First-principles data

B–Br pair (neutral atoms, isolated), lowest state found, repulsive part of V(R), classical collision of moving B with stationary Br, lab-frame projectile energy / scalar-relativistic r2SCAN (remark: not checked against measurements) / S_n at 114 eV 56.3 eV Å² / S_n at 341 eV 89.4 eV Å² / S_n at 1135 eV 131 eV Å² / S_n at 3406 eV 158 eV Å²
β-Si3N4(0001) terminated with 6.0 OH nm⁻² and 6.0 NH nm⁻², ordered monolayer of the aminosilane C10H17NSi (O-H* + R-SiMe2(NMe2) → O-SiMe2R* + HNMe2, R = phenyl), 2 molecules/nm², 1 per cell / r2SCAN+rVV10 on rev-vdW-DF2 geometries (remark: not checked against measurements) / per-molecule reaction energy ΔE_r (from the uncoated surface and gaseous reactant, ΔE_r < 0 favorable) -1.21 eV
underdense amorphous InGaZnO4 of density 5.53 g/cm³, O atom (bonded to 2 In and 1 Ga at 1.85 to 2.19 Å), quenched structure 6, no defects / r2SCAN with semicore states (remark: such values missed their lab check; a learned potential made the glass) / electric quadrupole coupling constant C_Q of the O-17 nucleus 4.20 MHz
dissociation of SeO2Br2⁻ into SeO2Br⁻ and Br in the gas phase / ωB97M-V//ωB97X-D3(BJ) (remark: not checked against measurements) / D(0 K) 0.66 eV
H2O/bixbyite-In2O3(111) (clean surface), coverage 0.56 × 10¹⁴ cm⁻², molecular state / r2SCAN+rVV10 / shortest O(adsorbate)-In(surface) bond length 2.35 Å / closest H···O hydrogen-bonding contact from adsorbate O-H to the acceptor O 1.69 Å / largest Δr(O–H) upon adsorption 0.048 Å
SiC (space group #186), double Shockley stacking fault (6,2) on (0001), n-type 4H, Zhdanov symbol counted toward the Si-face, n = 10×10²⁰ cm⁻³ free carriers / PBEsol on r2SCAN geometries (remark: not checked against measurements) / fault energy per unit area -172 mJ/m²
gas-phase ion-pair formation e⁻ + SiH3(CH2SiMe3) → SiH2(CH2SiMe3)⁺ (rearranged) + H⁻ + e⁻ / B2GP-PLYP-D3(BJ)//ωB97X-D3(BJ) (remark: not checked against measurements) / thermochemical threshold at 0 K 9.38 eV
La4B4Cl5 (space group #12), r2SCAN-optimized geometry with lattice parameters b < c < a / HSE06 + Boltzmann transport with a constant mean free path (remark: the same calculation in r2SCAN missed its lab check; may not be converged; so anisotropic that a polycrystal's value can lie far from the mean; numerically unsure, as it hardly conducts in one direction) / ordinary R_H at 295 K (low-field limit, directional average, negative if electron-like) 143 ×10⁻¹⁰ m³/C
CH3* on ScSi(010) (Sc/Si termination, cell with c < a < b) / rev-vdW-DF2 (remark: the program warned about an electronic state) / ΔZPE of adsorption 0.1 eV / net Bader charge of the adsorbate -0.67 e / ΔΦ upon adsorption (1 adsorbate per 1.16 nm²) 0.14 eV / highest unscaled harmonic adsorbate frequency ω_max 2946 cm^-1
a free-standing (001) film of 6 cation layers cut from polar orthorhombic (Pca21) Hf0.5Zr0.5O2, polar axis c, Hf and Zr in alternate planes, 1×2 cell, with 2 × (OH⁻ added on the positive face and H⁺ added on the negative face), doped with 2 Y for Hf and 1 O vacancy per 53 Å² cell, dopants in the middle layers / r2SCAN+rVV10 (remark: not checked against measurements; the doped film is only metastable; includes a lasting rearrangement of the host) / effective coordination number averaged over Y sites 5.95 / average bond length d_avg at the Y site 2.240 Å / average Bader effective charge of Y 2.23 e / d_min(Y–Y) 3.53 Å / shortest Y–V_O distance 4.10 Å / mean Δ(bond vector) far from dopants 0.13 Å
amorphous Al2O3 with 7.2 OH per nm², reaction Mo(CO)6 → Mo(CO)5* + CO at a full inhibitor layer of butylamine (bound by BuNH2 + OH* → C4H10N* + H2O; 3.6 per nm²), 1.11 nm² cell / rev-vdW-DF2//r2SCAN+rVV10 (remark: not checked against measurements; an unconfirmed saddle; one patch of a glass that a learned potential made; the slab has a lower form) / transition-state energy referenced to the reactants at infinite separation 1.03 eV / reaction barrier from the adsorbed state 1.33 eV
HfSi2 (space group #63), jump of one host Si atom into a neighboring Si vacancy, 2.58 Å hop between symmetry-equivalent Si sites (Wyckoff 4c, shortest bond Si–Si 2.58 Å), jump vector (-0.5, 0, -0.5) in fractional coordinates / GGA-PBEsol (remark: not checked against measurements) / saddle-point energy relative to the initial state 0.68 eV
B–Kr pair (neutral atoms, isolated), lowest electronic state found, relative to the separated-atom limit / scalar-relativistic PBE0 (remark: not checked against measurements) / E_int at R = 0.125 Å 8571.2 eV / E_int at R = 0.15 Å 6184.8 eV / E_int at R = 0.2 Å 3551.3 eV / E_int at R = 0.25 Å 2267.4 eV / E_int at R = 0.3 Å 1561.1 eV / E_int at R = 0.35 Å 1104.5 eV
gas-phase dissociative ionization e⁻ + ZnF(acac) → Zn(acac)⁺ + F + 2 e⁻, acac: acetylacetonato / B2GP-PLYP-D3(BJ)//ωB97X-D3(BJ) (remark: not checked against measurements) / thermochemical threshold at 0 K 12.09 eV
RhSi (space group #62), free-standing 1.06 nm diameter [010] nanowire, longitudinal transport at 300 K, one 20-atom Rh10Si10 unit per period / PBEsol on rescaled r2SCAN geometries (remark: not checked against measurements; partly reconstructed from the ideal cut) / G_ball (ΔE_F = -0.2 eV) 5.68 G₀ / G_ball (ΔE_F = -0.1 eV) 5.80 G₀ / G_ball (ΔE_F = +0.1 eV) 5.94 G₀ / G_ball (ΔE_F = +0.2 eV) 5.84 G₀
Mo_Ni defect 1.6 Å beneath the Ni/Si-terminated (010) surface of NiSi, indexed with b < a < c / RPBE on rescaled rev-vdW-DF2 geometries (remark: the same calculation in rev-vdW-DF2 missed its lab check on pure metals) / substitution energy of Mo for Ni relative to solid Mo and ferromagnetic bulk Ni 1.04 eV / E_seg (vs. equivalent site 5.0 Å deep, negative when this site is preferred) -0.51 eV
single interstitial Cu atom in a-MgAl2O4, most stable site in each amorphous cell, cell-averaged / DD-PBE0 on r2SCAN geometries (remark: not checked against measurements; a learned potential made the glass) / (+1/+2) level relative to the valence band maximum 2.79 eV / (−1/+1) level relative to the valence band maximum 5.55 eV
Y3Rh2Si3 (space group #63), relaxed using the r2SCAN functional, a the shortest axis and c the longest / HSE06 + Boltzmann transport with a constant mean free path (remark: the same calculation in r2SCAN missed its lab check; the mean Hall coefficient's sign depends on the scattering that is assumed) / normal Hall coefficient at 295 K (low field along a, negative for n-type conduction) -10.9 ×10⁻¹⁰ m³/C / 295 K ordinary Hall coeff. (low field, B along b, − for electrons, + for holes) -0.606 ×10⁻¹⁰ m³/C / low-field ordinary Hall coefficient R_H at 295 K for B ∥ c -0.197 ×10⁻¹⁰ m³/C / ordinary R_H at 295 K (low-field limit, directional average, negative if electron-like) -3.90 ×10⁻¹⁰ m³/C
hexagonal GaN, Ni atom occupying a Ga lattice site, charge 0, spin 3/2, about C3v symmetry, nucleus: Ga with 4 N at 1.94 to 1.96 Å, 3.17 Å from the atom with the most spin, mean of 3 alike, the lower in isotropic coupling's size of 2 such / r2SCAN on HSE06 geometries (remark: the isotropic part lacks core polarization; in a test radical the isotropic part was over 25% off the all-electron value) / ⁶⁹Ga isotropic hyperfine coupling -4.39 MHz / ⁶⁹Ga anisotropic hyperfine parameter b (A∥ = a + 2b) 0.90 MHz
intermediate in the aqueous oxidation of the Si-H bond of SiH-H on an edge of a ten-atom cage cut from silicon and capped with H, as on a (100) face (a cluster model of silicon) by HO2⁻, 3 further explicit waters, etchant at 1 mol/L, multistep oxidation; at this point: adduct / B3LYP-D4/C-PCM / interatomic distance r(Si-H) for the bond to the departing group 1.494 Å / interatomic distance between Si and O in the new bond 1.859 Å / ∠(new ligand–central atom–leaving group) 92 °
single Mo atom adsorbed on monolayer WS2 / rev-vdW-DF2 (remark: the same calculation in r2SCAN+rVV10 missed its lab check on barriers; assumes that the spin changes freely along the path; functionals disagree on its spin) / lowest hopping diffusion barrier 0.376 eV
a Si vacancy near the interface of SiO2 on Si(111), 0.9 Å into the Si from interface 1, at a site bonded to 1 O + 3 Si, Fermi level at the VBM of Si, against Si / HSE (remark: one site in one model; not checked against measurements) / E_form(q = -1) 4.41 eV
(122) twin boundary in C54-structured TiSi2, axes labelled shortest to longest as a, b, c / r²SCAN (remark: not checked against measurements) / separation work 2.63 J/m^2
Lu-doped wurtzite AlN with Lu on 16.7% of cation sites, ε = -2% (biaxial), (0001) film, Al40Lu8N48 SQS supercell, collective wurtzite-to-wurtzite inversion via the layered-hexagonal geometry / GGA-PBEsol (remark: the same calculation in r2SCAN+rVV10 missed its lab check; real films switch at far lower fields) / theoretical intrinsic coercivity from the steepest slope of the polarization-reversal path, forward 38.8 MV/cm / intrinsic switching field from the maximum slope of the energy path, backward 38.6 MV/cm
a-InGaZnO (In:Ga:Zn = 3:1:2), Zn atom (bonded to 5 O; to 4 O without the defect; 3.53 Å from the defect) at interstitial H (charge -1; as a hydroxyl; nearest metals In at 2.4 Å, In at 2.5 Å, Ga at 2.6 Å, Zn at 2.7 Å and Zn at 2.8 Å) / LAK on r2SCAN geometries (remark: such values missed their lab check; a learned potential made the glass; metals trap two of the electrons, and in HSE06 such forms are almost never as stable as charge +1) / C_Q (e²qQ/h) of ⁶⁷Zn 9.5 MHz
α-SnO (space group P4/nmm), interstitial Ta / HSE (remark: a lower state may be missing; this method missed its lab check) / lower limit of the stable charge states 0.00 e
Fe adatom on free-standing graphene with a 21.8° tilt grain boundary of pentagon-heptagon pairs / RPBE on r2SCAN+rVV10 geometries (remark: not checked against measurements) / barrier to cross the sheet from its landing position 3.73 eV
hydrogen transfer from adsorbed NH2N to the N-terminated ε-TaN(10-11) surface to form adsorbed NHN / rev-vdW-DF2 (remark: this method missed its lab check) / activation energy from the adsorbed reactant 0.91 eV
dissociation of TaClBr4⁻ into TaBr4⁻ and Cl in the gas phase / ωB97M-V//ωB97X-D3(BJ) (remark: not checked against measurements; far from the other functionals) / D(0 K) 4.15 eV
clean (100) surface of TiN, RuO4 adsorbed on a full inhibitor layer of pyridine (bound by pyridine → C5H4N* + ½ H2; 4.5 per nm²), lateral cell area: 1.78 nm² / r2SCAN+rVV10 (remark: its electronic state is in doubt; the adsorbed precursor is ionized, so this holds only at about one per cell) / closest O···H contact, O of the molecule to H of an inhibitor 2.13 Å / elevation of the precursor's Ru above the highest non-hydrogen atom of the undisturbed layer 0.6 Å / net Bader charge of the adsorbed molecule -0.98 e
Ba3Pb5 (space group #63), r2SCAN-optimized geometry with lattice parameters b < a < c / r2SCAN with spin–orbit coupling / Sharvin conductance per unit area through the (001) plane 0.135 ×10¹⁵ S/m² / Sharvin conductance per unit area through the (100) plane 0.129 ×10¹⁵ S/m² / Sharvin conductance per unit area through the (010) plane 0.152 ×10¹⁵ S/m² / Sharvin conductance per unit area through the (110) plane 0.150 ×10¹⁵ S/m² / Sharvin conductance per unit area through the (101) plane 0.127 ×10¹⁵ S/m² / Sharvin conductance per unit area through the (011) plane 0.152 ×10¹⁵ S/m²
the gas-phase dissociative ionization e⁻ + Hf(NCO)2 → Hf(NCO) + NCO⁺ + 2 e⁻ / ωB97M-V//ωB97X-D3(BJ) (remark: not checked against measurements) / thermochemical threshold at 0 K 17.00 eV